Calculated properties

- a shorted capacitor of wurtzite Al0.86B0.14N (0001) between W-ended WN(0001) electrodes, 8 cation planes thick, ordered alloy with zigzag chains of the rarer cation, NiAs-type WN strained to fit the film, single domain: TASK on r²SCAN+rVV10 geometries (remark: not checked against measurements; the electrode is strained by up to 5.5%; an interface reacted) electric field across the film thickness (negative when opposing the polarisation) 1.7 MV/cm
- short-circuited W(110)/ZrO₂(001)/W(110) capacitor with a polar Pca2_1 film, 8 cation planes thick, bcc W strained to fit the film, abrupt single-domain model, polarization counted from cubic fluorite, with 1/2 O removed and 1/2 N added for each outermost cation at its top interface, polarized away from the top interface: TASK on r²SCAN+rVV10 geometries (remark: not checked against measurements) electric field across the film thickness (negative when opposing the polarisation) 2.7 MV/cm
- a shorted capacitor of polar (Pca21) ZrO2 (001) between Si-ended NiSi2(001) electrodes, 8 cation planes thick, fluorite-type NiSi2 strained to fit the film, abrupt single-domain model, polarization counted from cubic fluorite: RPBE on r²SCAN+rVV10 geometries (remark: not checked against measurements; the electrode is strained by up to 5.8%; an electrode reconstructed) electric field across the film thickness (negative when opposing the polarisation) -0.1 MV/cm
- T-phase (P4mm) BaTiO₃ (001) layer between two grounded Pt (001) contacts, 17 cation planes thick, ending in BaO, fcc Pt strained to fit the film, abrupt single-domain model, with Ca in place of all the outermost cations at its top interface, polarized away from the top interface, reached by spontaneous reversal from the opposite polarity: TASK on r²SCAN+rVV10 geometries (remark: not checked against measurements) electric field across the film thickness (negative when opposing the polarisation) 0.8 MV/cm
- a shorted capacitor of polar (Pca21) Hf0.5Zr0.5O2 (111) between Ru(0001) electrodes, 6 cation planes thick, ordered alloy, hcp Ru strained to fit the film, abrupt single-domain model, polarization counted from cubic fluorite, with Mg in place of all the outermost cations and 1 O removed for each outermost cation at its top interface, polarized toward the top interface: PBEsol on r²SCAN+rVV10 geometries (remark: not checked against measurements) electric field across the film thickness (negative when opposing the polarisation) 3.7 MV/cm
- shorted capacitor of wurtzite Al0.67Sc0.33N (0001) on Pt(111) and under Nb-ended NbN(111), 8 cation planes thick, ordered alloy with zigzag chains of the rarer cation, fcc Pt and rock-salt NbN strained to fit the film, abrupt single-domain model, polarized away from the top interface: LDA on r²SCAN+rVV10 geometries (remark: not checked against measurements; the top electrode is strained by up to 5.0%) electric field across the film thickness (negative when opposing the polarisation) 5.1 MV/cm
- polar Pca2_1 Hf₀.₅Zr₀.₅O₂(001) slab between two RuAl(110) electrodes held at the same potential, 8 cation planes, ordered alloy, CsCl-type RuAl matched to film, abrupt, single domain, P from cubic fluorite, H added at 1/2 per outermost cation at the top interface, polarized toward the top interface: r²SCAN+rVV10 (remark: not checked against measurements) electric field across the film thickness (negative when opposing the polarisation) 1.5 MV/cm
- wurtzite-phase Al₀.₈₆B₀.₁₄N (0001) layer between two grounded N-terminated VN (111) contacts, 8 cation planes across the film, ordered cation sublattice with zigzag chains of the minority species, film's in-plane lattice imposed on NaCl-type VN, no domain walls: PBEsol on r²SCAN+rVV10 geometries (remark: not checked against measurements; an electrode reconstructed; an interface reacted; sensitive to spin) electric field across the film thickness (negative when opposing the polarisation) -1.1 MV/cm
- a shorted capacitor of wurtzite Zn0.67Mg0.33O (0001) between Al-ended NiAl(001) electrodes, 8 cation planes thick, ordered alloy with zigzag chains of the rarer cation, CsCl-type NiAl strained to fit the film, single domain: LDA on r²SCAN+rVV10 geometries (remark: not checked against measurements; an interface reacted; sensitive to the k-mesh; carriers spilled into the film in r2SCAN+rVV10, so barriers and fields reflect a pinned band edge, not the interface) electric field across the film thickness (negative when opposing the polarisation) 1.6 MV/cm
- a shorted capacitor of wurtzite AlN (0001) between Pt(111) electrodes, 8 cation planes thick, fcc Pt strained to fit the film, abrupt single-domain model, with 1/3 N removed and 1/3 O added for each outermost cation at its top interface, polarized toward the top interface: PBEsol on r²SCAN+rVV10 geometries (remark: not checked against measurements; an electrode reconstructed) electric field across the film thickness (negative when opposing the polarisation) -4.1 MV/cm
- T-phase (P4mm) PbTiO₃ (001) layer between two grounded Ir (001) contacts, 16 cation planes, lower termination TiO₂, upper termination PbO, face-centered cubic Ir epitaxially strained to the film, no intermixing, single domain, P toward the lower interface: r²SCAN+rVV10 (remark: not checked against measurements; carriers spilled into the film in r2SCAN+rVV10, so barriers and fields reflect a pinned band edge, not the interface) electric field across the film thickness (negative when opposing the polarisation) -4.0 MV/cm
- short-circuited W(110)/Hf₀.₅Zr₀.₅O₂(001)/W(110) capacitor with a polar Pca2_1 film, film thickness 8 cation layers, ordered cations, bcc W constrained to the film's in-plane lattice, abrupt junctions, one domain, P vs. cubic fluorite, top interface fully Y-substituted in its last cation plane and deficient by 1/2 O per cation of that plane, P towards the substituted interface: LDA on r²SCAN+rVV10 geometries (remark: not checked against measurements) electric field across the film thickness (negative when opposing the polarisation) -1.8 MV/cm
- a shorted capacitor of polar (Pca21) Hf0.5Zr0.5O2 (111) between Rh(111) electrodes, 6 cation planes thick, ordered alloy, fcc Rh strained to fit the film, abrupt single-domain model, polarization counted from cubic fluorite, with 1/2 O added and 1/2 H added for each outermost cation at its top interface, polarized away from the top interface: LDA on r²SCAN+rVV10 geometries (remark: not checked against measurements) electric field across the film thickness (negative when opposing the polarisation) -0.5 MV/cm
- wurtzite-phase Ga₀.₆₇Sc₀.₃₃N (0001) layer between two grounded Ni-terminated NiAl (001) contacts, 8 cation layers, cation-ordered alloy with the minority species in zigzag chains, CsCl-structured NiAl strained into lattice match with the film, sharp-interface monodomain model: LDA on r²SCAN+rVV10 geometries (remark: not checked against measurements) electric field across the film thickness (negative when opposing the polarisation) -2.2 MV/cm
- shorted FeCAP made of (001)-oriented Pca21 ZrO₂ and (111)-oriented, titanium-terminated TiN electrodes, 8 cation planes thick, rock-salt TiN strained to fit the film, abrupt single-domain model, polarization counted from cubic fluorite, with 1 O removed for each outermost cation at its top interface, polarized toward the top interface: RPBE on r²SCAN+rVV10 geometries (remark: not checked against measurements; a band edge is near the Fermi level in r2SCAN+rVV10, so carriers may spill into the film; the film became distorted at an interface) electric field across the film thickness (negative when opposing the polarisation) -3.6 MV/cm
- T-phase (P4mm) KNbO₃ (001) layer between two grounded Ir (001) contacts, 16 cation-containing layers, NbO₂/KO lower/upper terminations, face-centred cubic Ir strained into registry with the film, atomically abrupt, monodomain, after spontaneous down-to-up polarization reversal: LDA on r²SCAN+rVV10 geometries (remark: not checked against measurements; sensitive to the k-mesh; a band edge is near the Fermi level in r2SCAN+rVV10, so carriers may spill into the film) electric field across the film thickness (negative when opposing the polarisation) -0.9 MV/cm
- shorted capacitor of polar (Pca21) Hf0.5Zr0.5O2 (001) on Ti-ended TiN(111) and under Mo(110), 8 cation planes thick, ordered alloy, rock-salt TiN and bcc Mo strained to fit the film, abrupt single-domain model, polarization counted from cubic fluorite, polarized away from the top interface: RPBE on r²SCAN+rVV10 geometries (remark: not checked against measurements; the film became distorted at an interface) electric field across the film thickness (negative when opposing the polarisation) -5.7 MV/cm
- Mo(110)/w-Al₀.₆₇Sc₀.₃₃N(0001)/Mo(110) capacitor in short circuit, 8 cation planes thick, ordered alloy with zigzag chains of the rarer cation, bcc Mo strained to fit the film, abrupt single-domain model, with 1/3 N removed and 1/3 O added for each outermost cation at its top interface, polarized away from the top interface: LDA on r²SCAN+rVV10 geometries (remark: not checked against measurements) electric field across the film thickness (negative when opposing the polarisation) 1.9 MV/cm
- short-circuited Mo(110)/Hf₀.₅Zr₀.₅O₂(001)/Mo(110) capacitor with a polar Pca2_1 film, single-domain ordered alloy film of 8 cation planes, atomically sharp contacts to bcc molybdenum strained to match it, P with respect to cubic fluorite, 1/2 additional oxygen per outermost cation at the upper contact, polarized toward that contact: PBEsol on r²SCAN+rVV10 geometries (remark: not checked against measurements) electric field across the film thickness (negative when opposing the polarisation) 0.0 MV/cm
- shorted FeCAP made of (001)-oriented Pca21 HfO₂ and (0001)-oriented, boron-terminated ZrB₂ electrodes, tFE = 8 cation layers, ZrB₂ (AlB₂ type) strained to the FE, abrupt interfaces, single domain, P referenced to Fm-3m fluorite: PBEsol on r²SCAN+rVV10 geometries (remark: not checked against measurements) electric field across the film thickness (negative when opposing the polarisation) 6.2 MV/cm
- wurtzite-phase Al₀.₆₇Sc₀.₃₃N (0001) layer between two grounded Ti-terminated TiN (111) contacts, d = 8 cation planes, chain-ordered alloy, rock-salt TiN strained to the film, ideal abrupt interfaces, one domain, Mo for the metal of the first electrode plane at the top interface, polarized toward the top interface: TASK on r²SCAN+rVV10 geometries (remark: not checked against measurements; the electrode is strained by up to 5.6%) electric field across the film thickness (negative when opposing the polarisation) 6.6 MV/cm
- a shorted capacitor of polar (Pca21) Hf0.5Zr0.5O2 (001) between Pd(110) electrodes, 8 cation planes thick, ordered alloy, fcc Pd strained to fit the film, abrupt single-domain model, polarization counted from cubic fluorite: PBEsol on r²SCAN+rVV10 geometries (remark: not checked against measurements; an electrode reconstructed) electric field across the film thickness (negative when opposing the polarisation) 2.8 MV/cm
- PbZr₀.₅Ti₀.₅O₃(001) thin-film capacitor (polar tetragonal P4mm phase) with Ni-terminated NiAl(001) electrodes at zero bias (short circuit), 16 cation planes thick, ending in (Zr,Ti)O2 below and PbO above, ordered alloy, CsCl-type NiAl strained to fit the film, abrupt single-domain model, polarized away from the top interface: RPBE on r²SCAN+rVV10 geometries (remark: not checked against measurements; carriers spilled into the film in r2SCAN+rVV10, so barriers and fields reflect a pinned band edge, not the interface) electric field across the film thickness (negative when opposing the polarisation) -5.3 MV/cm
- short-circuited Mo(110)/ZrO₂(001)/Mo(110) capacitor with a polar Pca2_1 film, 8 cation planes thick, bcc Mo strained to fit the film, abrupt single-domain model, polarization counted from cubic fluorite, with 1/2 O added for each outermost cation at its top interface, polarized toward the top interface: PBEsol on r²SCAN+rVV10 geometries (remark: not checked against measurements) electric field across the film thickness (negative when opposing the polarisation) -0.1 MV/cm
- shorted FeCAP made of (001)-oriented Pca21 HfO₂ and (111)-oriented, titanium-terminated TiN electrodes, 8 cation planes thick, rock-salt TiN strained to fit the film, abrupt single-domain model, polarization counted from cubic fluorite, with 1/2 O added for each outermost cation at its top interface, polarized away from the top interface: PBEsol on r²SCAN+rVV10 geometries (remark: not checked against measurements) electric field across the film thickness (negative when opposing the polarisation) 1.8 MV/cm
- a shorted capacitor of tetragonal (P4mm) PbTiO3 (001) between SrO-ended SrRuO3(001) electrodes, 17 cation planes thick, ending in TiO2, cubic perovskite SrRuO3 strained to fit the film, abrupt single-domain model, with Nb in place of all the outermost cations at its top interface, polarized away from the top interface: PBEsol on r²SCAN+rVV10 geometries (remark: not checked against measurements; sensitive to the k-mesh; carriers spilled into the film in r2SCAN+rVV10, so barriers and fields reflect a pinned band edge, not the interface) electric field across the film thickness (negative when opposing the polarisation) -1.5 MV/cm
- a shorted capacitor of polar (Pca21) HfO2 (111) between Ru(0001) electrodes, 6 cation planes thick, hcp Ru strained to fit the film, abrupt single-domain model, polarization counted from cubic fluorite, with 1 O removed for each outermost cation at its top interface, polarized away from the top interface: PBEsol on r²SCAN+rVV10 geometries (remark: not checked against measurements) electric field across the film thickness (negative when opposing the polarisation) 2.6 MV/cm
- a shorted capacitor of polar (Pca21) HfO2 (001) between Mo(110) electrodes, 8 cation planes thick, bcc Mo strained to fit the film, abrupt single-domain model, polarization counted from cubic fluorite, with 1 O added for each outermost cation at its top interface, polarized away from the top interface: TASK on r²SCAN+rVV10 geometries (remark: not checked against measurements) electric field across the film thickness (negative when opposing the polarisation) -0.6 MV/cm
- a shorted capacitor of wurtzite Al0.67Sc0.33N (0001) on Pt(111) and under Zr-ended ZrN(111), 8 cation planes thick, ordered alloy with zigzag chains of the rarer cation, fcc Pt and rock-salt ZrN strained to fit the film, abrupt single-domain model, polarized toward the top interface: r²SCAN+rVV10 (remark: not checked against measurements) electric field across the film thickness (negative when opposing the polarisation) -7.4 MV/cm
- shorted FeCAP made of (001)-oriented Pca21 ZrO₂ and (111)-oriented, tantalum-terminated TaC electrodes, 8 cation monolayers, rocksalt TaC epitaxially strained to the ferroelectric, atomically sharp interfaces, monodomain, P referenced to the Fm-3m fluorite phase: r²SCAN+rVV10 (remark: not checked against measurements) electric field across the film thickness (negative when opposing the polarisation) 4.4 MV/cm
- a shorted capacitor of monoclinic (P21/c) ZrO2 (001) between Rh(110) electrodes, 8 cation planes thick, clamped to the polar phase's lattice, twofold axis a along the polar phase's long axis, fcc Rh strained to fit the film, abrupt single-domain model: RPBE on r²SCAN+rVV10 geometries (remark: not checked against measurements) out-of-plane electric field strength in the film 0.0 MV/cm
- (001)-oriented tetragonal P4mm PbTiO₃ sandwiched between SrO-terminated SrRuO₃(001) (bottom) and Al(001) (top), with the electrodes shorted, film 17 cation planes thick, TiO₂-terminated, cubic perovskite SrRuO₃ and fcc Al both strained to fit the film, abrupt interfaces and a single domain, polarized downward: r²SCAN+rVV10 (remark: not checked against measurements; an electrode reconstructed; carriers spilled into the film in r2SCAN+rVV10, so barriers and fields reflect a pinned band edge, not the interface) electric field across the film thickness (negative when opposing the polarisation) -0.1 MV/cm